Formula; Method; Remark; Result
hexagonal CuAlO₂(112̄0) covered by orthorhombic CsCuO(110); r2SCAN+rVV10; -; "work of separation per unit area 0.33 J/m²; shortest distance across the interface 3.01 Å; interfacial dipole -0.85 eV"
δ-Ni₂Si(001) covered by rock-salt HoS(100); r2SCAN+rVV10; -; "work of separation per unit area 2.46 J/m²; shortest distance across the interface 2.43 Å; contact potential difference Φ(HoS) − Φ(Ni₂Si) -1.88 eV"
cubic Co₂MnSi(111) covered by cubic CoSi₂(111); r2SCAN+rVV10; -; "work of separation per unit area 6.08 J/m²; shortest distance across the interface 2.31 Å; contact potential difference Φ(CoSi₂) − Φ(Co₂MnSi) 1.18 eV"
orthorhombic BaSi₂O₅(100) covered by hexagonal WN(101̄0); r2SCAN+rVV10; this method failed a lab check: work of separation; work of separation per unit area 0.37 J/m²